At the vdW-DF3-opt1 level, monoclinic InBiSi$_2$O$_7$ (space group C2) (remark: doubtful) shows a hole mass (harmonic mean over directions) of 1.308 m_e. According to HSE06+D3(BJ), triclinic C$_5$H$_{13}$N$_3$O$_3$ (space group P-1) (-2% equibiaxial strain in (001)) (remark: doubtful) has a hole mass (harmonic mean over directions) of 6.536 m_e. According to revTPSS, trigonal ZrSnPtS$_6$ (space group P3m1) (+1% biaxial (0001) strain at constant perpendicular cell length) has a hole mass (harmonic mean over directions) of 2.269 m_e. According to rVV10, triclinic C$_6$H$_5$FN$_2$ (space group P-1) (pressure: 6 GPa) (remark: doubtful: this method may have relaxed the cell to another structure than the given one) has a hole mass (harmonic mean over directions) of 3.284 m_e. According to SCAN+rVV10, AgAlFBr3 (space group P1) has a hole mass (harmonic mean over directions) of 1.796 m_e. At the MGGAC level, rhombohedral MgAgCl$_3$ (space group R-3) (remark: doubtful) shows a hole mass (harmonic mean over directions) of 3.251 m_e. According to r2SCAN, orthorhombic SnPbGe$_4$Si$_{10}$ (space group Amm2) (+1.5% equibiaxial strain in (010)) has a hole mass (harmonic mean over directions) of 0.151 m_e, an energy relative to the unstrained cell of 5.537 meV/atom and a mean in-plane stress, positive in tension of 2.642 GPa. According to r2SCAN-L, orthorhombic SrPtH$_4$ (space group Immm) (shear strain of +2.25% between the [001] and [100] directions) has a hole mass (harmonic mean over directions) of 0.513 m_e, an energy relative to the unstrained cell of 0.237 meV/atom and a shear stress of 0.269 GPa. At the r2SCAN+D3(BJ)-ATM level, monoclinic Ca$_2$Sb$_2$O$_7$ (calcium pyroantimonate) (space group P2$_1$) shows a hole mass (harmonic mean over directions) of 2.741 m_e. At the SOGGA level, phenanthrene (C$_{14}$H$_{10}$) shows a hole mass (harmonic mean over directions) of 2.260 m_e. According to r2SCAN+D3(BJ), monoclinic InAl$_3$P$_2$SbAs (space group Cm) has a hole mass (harmonic mean over directions) of 0.257 m_e. At the r2SCAN+D3(BJ) level, orthorhombic CO (carbon monoxide) (space group Pnma) (remark: doubtful) shows a hole mass (harmonic mean over directions) of 4.811 m_e.